* (110) Pd₃V₂ surface (I4/mmm), slab thickness = 3.8 Å: HISS density of states N(E) averaged over approximately E_F ± 0.2 eV 0.684 states/eV per atom
* (112̄0) HfScN₂ surface (R3̄m), slab thickness = 6.3 Å: HSE12s (remark: doubtful: it includes the strain energy of another functional's geometry) surface formation energy 3.22 J m-2
* (010) ZnBe₂Se₃ surface (Cc), slab thickness = 11.3 Å: BEEF-vdW E_vac − E_CBM 3.27 eV
* InGaAl2P4 (R3m), neutral Ga vacancy, 32-atom cell: r²SCAN (remark: doubtful: the moment doesn't fit the electron count, so bands are partly filled on this k-mesh) theoretical largest spacing between adjacent energy levels near the Fermi level 1.102 eV, theoretical energy gap between occupied and unoccupied states 0.000 eV
* (100) Sc₂S₂Se surface (Immm), slab thickness = 3.7 Å: rev-vdW-DF2 (remark: doubtful: it includes the strain energy of another functional's geometry) surface formation energy 0.84 J m-2
* Al₂Ir₃Ta (P4/mmm), substitutional indium impurity at the aluminum site, 1/8 substitution: GGA-PBEsol density of states N(E) averaged over approximately E_F ± 0.4 eV 0.313 states/eV per atom
* L12 Ni₃Ge: SevenNet-l3i5 (machine-learned potential) formation energy -0.28 eV per atom; vs lab value: formation enthalpy = -117 kJ/mol
* CrScNa₂O₄ (P2/m), substitutional cobalt impurity at the chromium site, 1/4 substitution: PBEsol+DMFT largest local d moment surviving at long times in the paramagnet 3.786 μB, largest instantaneous d-shell magnetic moment 3.812 μB
* TiBi₂SrO₆ (R3): r2SCANh theoretical largest spacing between adjacent energy levels near the Fermi level 4.004 eV, theoretical energy gap between occupied and unoccupied states 4.004 eV
* V4MoAl (P4/mmm), Zn substituting for Al, 1 in 4: r²SCAN substitution energy E_sub 0.60 eV
* monocalcium aluminate (P2₁/m), substitutional lead impurity at the aluminum site (site 1 of 2), 1/8 substitution: revTPSS (remark: doubtful: it includes the strain energy of another functional's geometry) substitution energy E_sub 7.68 eV
* ordered Hf₀.₇₅Ti₀.₂₅C (Pmmm), neutral titanium vacancy, supercell of 32 atoms: r²SCAN average outward movement of the atoms coordinating the defect site 0.131 Å, max. displacement of host atoms 0.167 Å
* Al₃Ga₂RuSc₃ (P6̄2m): LDA density of states N(E) averaged over approximately E_F ± 0.4 eV 0.586 states/eV per atom
* BaGa (R-3m), neutral O interstitial, 28-atom cell: r²SCAN max. displacement of host atoms 0.388 Å
* BiScSr₂O₆ (P2₁/c): HISS+SOC theoretical direct gap E_g,dir 4.824 eV, harmonic mean of the directional hole effective masses 1.123 m_e
* (112̄0) ZrY₂Mg₆ surface (P6/mmm), slab thickness = 8.9 Å: LDA density of states N(E) averaged over approximately E_F ± 0.2 eV 1.236 states/eV per atom
* MoHf₄Ge₃ (C2/c), substitutional zinc impurity at the germanium site (next to 2 Ge and 8 Hf), 1/12 substitution: HSE density of states N(E) averaged over approximately E_F ± 0.4 eV 0.434 states/eV per atom
* (001) SnCdGe₂O₆ surface (C2/c), slab thickness = 7.9 Å: LDA valence band maximum below the vacuum level 5.61 eV
* In3NSb2 (I-4m2): r²SCAN density of states N(E) averaged over approximately E_F ± 0.2 eV 0.205 states/eV per atom
* β-gallium selenide (P6₃/mmc), substitutional sodium impurity at the selenium site, 1/16 substitution: LDA (remark: doubtful: the moment doesn't fit the electron count, so bands are partly filled on this k-mesh) theoretical largest spacing between adjacent energy levels near the Fermi level 0.332 eV, theoretical energy gap between occupied and unoccupied states 0.000 eV; vs lab value: undoped GaSe (hexagonal, P63/mmc): band gap = 2.09 eV
* GeBiTe₃ (C2/m): GGA-PBEsol unit cell dimension a 23.48 Å, unit-cell edge length b 4.180 Å, lattice constant c 6.109 Å, calculated density 7.362 g/cc, nearest-neighbor distance averaged over all atoms 2.968 Å, β (conventional cell) 90.40 deg
* NbCa₂N₃ (Cmc2₁), substitutional carbon impurity at the nitrogen site (5-fold site), doped with 8.33% carbon: GGA-PBEsol theoretical largest spacing between adjacent energy levels near the Fermi level 1.920 eV, theoretical energy gap between occupied and unoccupied states 0.237 eV
* AlGa₄N₂P₃ (R3m): HSE density of states N(E) averaged over approximately E_F ± 0.4 eV 0.033 states/eV per atom
* Al₃In₃As₄Sb₂ (Cm), neutral antimony self-interstitial, 36-atom host supercell, chemical potentials taken from the elemental phases: HSE (remark: doubtful: it includes the strain energy of another functional's geometry) ΔE_f 3.53 eV
* ScV2 (I4/mmm), (110) surface, 9.0 Å film: MS1 (remark: doubtful: it includes the strain energy of another functional's geometry) surface formation energy 2.07 J m-2
* Ni₃Pd₃Ge₂Si (P6̄2m): GGA-PBEsol density of states N(E) averaged over approximately E_F ± 0.2 eV 0.277 states/eV per atom, Voigt–Reuss–Hill shear modulus 61.71 GPa, Young's modulus (Voigt–Reuss–Hill average) 167.5 GPa, stiffness matrix element C11 267.8 GPa, stiffness matrix element C12 143.3 GPa, stiffness matrix element C13 178.2 GPa
* MnCr2WO8 (Cmmm), neutral Cr vacancy, 24-atom cell: r²SCAN (remark: not the ground state) density of states N(E) averaged over approximately E_F ± 0.4 eV 0.202 states/eV per atom, spin polarization near E_F 98.67 %, cell spin magnetic moment 12 μB, largest single-site spin moment (m_max) 2.759 μB
* ordered Ga₀.₅Al₀.₅As₀.₇₅Sb₀.₂₅ (Cmm2), substitutional sulfur impurity at the arsenic site (site 1 of 2), 1/12 substitution: r²SCAN substitution energy E_sub 0.33 eV
* VCaB₄ (P6/mmm), substitutional titanium impurity at the vanadium site, 1/4 substitution: optB88-vdW (remark: doubtful: it includes the strain energy of another functional's geometry) substitution energy E_sub -0.83 eV
* Al₅S₆ (C2/m): GGA-PBEsol atomic volume 17.1 Å3/atom
* ordered Ga₀.₂Al₀.₈P₀.₄Sb₀.₁As₀.₅ (C2): HSE theoretical bandgap energy 1.86 eV
* (101̄0) Sn₄CuAuPd₂ surface (P3̄m1), slab thickness = 10.7 Å: GGA-PBEsol surface formation energy 0.97 J m-2